DFT results

| formula | space group | theory | result |
|---|---|---|---|
| C12H8AgF3N2O4S | #2 | r2SCAN+rVV10 | nearest-neighbour Ag–N distance 2.21 Å |
| VFeLi4Te2O12 | #1 | r2SCAN+U | nearest-neighbour V–O distance 1.72 Å; nearest-neighbour Te–O distance 1.86 Å; nearest-neighbour Li–O distance 1.93 Å; nearest-neighbour Fe–O distance 1.94 Å |
| Ru3Nb2Sc | #123 | r2SCAN | nearest-neighbour Nb–Ru distance 2.70 Å; nearest-neighbour Sc–Ru distance 2.79 Å |
| YCoIn4 | Pmma | r2SCAN | nearest-neighbour Co–In distance 2.55 Å; nearest-neighbour Y–Co distance 2.94 Å |
| CoLa6Br10 | #2 | r2SCAN+rVV10 | nearest-neighbour La–Co distance 2.54 Å; nearest-neighbour La–Br distance 2.98 Å |
| Pd7SnBi2P2 | I4/mmm | r2SCAN | nearest-neighbour Pd–P distance 2.30 Å; nearest-neighbour Pd–Sn distance 2.79 Å; nearest-neighbour Pd–Bi distance 2.84 Å |
| PuBa5N4F2 | #38 | r2SCAN | nearest-neighbour Pu–N distance 2.20 Å; nearest-neighbour Ba–N distance 2.55 Å; nearest-neighbour Ba–F distance 2.72 Å |
| VP2O4Cl7 | #2 | r2SCAN+rVV10 | nearest-neighbour P–O distance 1.47 Å; nearest-neighbour V–O distance 1.56 Å; nearest-neighbour P–Cl distance 1.98 Å; nearest-neighbour V–Cl distance 2.21 Å |
| Au2ScSr | #225 | r2SCAN | nearest-neighbour Sc–Au distance 3.11 Å; nearest-neighbour Sr–Au distance 3.11 Å |
| ZnCeF6 | #148 | r2SCAN | nearest-neighbour Zn–F distance 2.01 Å; nearest-neighbour Ce–F distance 2.17 Å |
| BeGdTlF6 | #11 | r2SCAN | nearest-neighbour Be–F distance 1.53 Å; nearest-neighbour Gd–F distance 2.29 Å; nearest-neighbour Tl–F distance 2.82 Å |
| Mn5As | Cmmm | r2SCAN | dNN(Mn–Mn) 2.69 Å; nearest-neighbour Mn–As distance 2.71 Å |
| Sn6Rh6Sr | #71 | r2SCAN | nearest-neighbour Rh–Sn distance 2.69 Å; dNN(Sn–Sn) 2.80 Å; nearest-neighbour Sr–Sn distance 2.97 Å |
| CeRhAl | Pnma | r2SCAN | nearest-neighbour Ce–Rh distance 2.60 Å; nearest-neighbour Rh–Al distance 2.60 Å |
| La12Y6Sc | R-3 | r2SCAN | dNN(Y–Y) 3.56 Å; dNN(La–La) 3.63 Å; nearest-neighbour Y–Sc distance 3.64 Å |
| cobalt(III) phosphate | #63 | r2SCAN+U | nearest-neighbour P–O distance 1.53 Å; nearest-neighbour Co–O distance 1.86 Å |
| Ti6CoNi2 | Amm2 | r2SCAN | nearest-neighbour Ti–Ni distance 2.29 Å; nearest-neighbour Ti–Co distance 2.45 Å |
| CuTi8Sb2 | #12 | r2SCAN | nearest-neighbour Ti–Cu distance 2.61 Å; dNN(Ti–Ti) 2.69 Å; nearest-neighbour Ti–Sb distance 2.82 Å |
| In3Sr4Ge | #25 | r2SCAN | nearest-neighbour In–Ge distance 2.89 Å; dNN(In–In) 2.96 Å; nearest-neighbour Sr–Ge distance 3.39 Å; nearest-neighbour Sr–In distance 3.42 Å |
| Pt8LaSrB2 | #191 | r2SCAN | nearest-neighbour Pt–B distance 2.20 Å; dNN(Pt–Pt) 2.77 Å; nearest-neighbour La–Pt distance 3.15 Å; nearest-neighbour Sr–Pt distance 3.19 Å |
| SnRuCoHf | #216 | r2SCAN | nearest-neighbour Co–Sn distance 2.75 Å; nearest-neighbour Hf–Co distance 2.75 Å; nearest-neighbour Hf–Ru distance 2.75 Å |
| Ru2LiCsO8 | #12 | r2SCAN | nearest-neighbour Ru–O distance 1.71 Å; nearest-neighbour Li–O distance 2.04 Å; nearest-neighbour Cs–O distance 3.12 Å |
| RuNiMo | #11 | r2SCAN | dNN(Ni–Ni) 2.53 Å; nearest-neighbour Mo–Ru distance 2.58 Å |
| CuTa2P6O21 | #14 | r2SCAN+U | nearest-neighbour P–O distance 1.46 Å; nearest-neighbour Ta–O distance 1.95 Å; nearest-neighbour Cu–O distance 1.96 Å |
| In3Zr3Sc2 | #47 | r2SCAN | nearest-neighbour Zr–In distance 3.10 Å; nearest-neighbour Sc–In distance 3.12 Å; dNN(Zr–Zr) 3.17 Å |
| Na2UP2O8 | #147 | r2SCAN+U | nearest-neighbour P–O distance 1.50 Å; nearest-neighbour Na–O distance 2.21 Å; nearest-neighbour U–O distance 2.27 Å |
| BiPd4BaP2 | #123 | r2SCAN | nearest-neighbour Pd–P distance 2.35 Å; nearest-neighbour Pd–Bi distance 2.86 Å; nearest-neighbour Ba–P distance 3.50 Å |
| Ba4SrIr | C2/m | r2SCAN | dNN(Ir–Ir) 2.68 Å; nearest-neighbour Ba–Ir distance 2.90 Å; nearest-neighbour Ba–Sr distance 4.35 Å |
| Al4GaPd3Ca2 | #115 | r2SCAN | nearest-neighbour Pd–Al distance 2.50 Å; nearest-neighbour Ga–Al distance 2.56 Å; nearest-neighbour Ca–Al distance 3.22 Å |
| Ti6IrPt | Pm-3 | r2SCAN | dNN(Ti–Ti) 2.50 Å; nearest-neighbour Ti–Ir distance 2.80 Å; nearest-neighbour Ti–Pt distance 2.81 Å |
| Sn3AuSr2 | #8 | r2SCAN | nearest-neighbour Au–Sn distance 2.81 Å; nearest-neighbour Sr–Au distance 3.37 Å; nearest-neighbour Sr–Sn distance 3.41 Å |
| Ag3Ce2LiS6 | #12 | r2SCAN | nearest-neighbour Ce–S distance 2.58 Å; nearest-neighbour Ag–S distance 2.59 Å; nearest-neighbour Li–S distance 2.68 Å |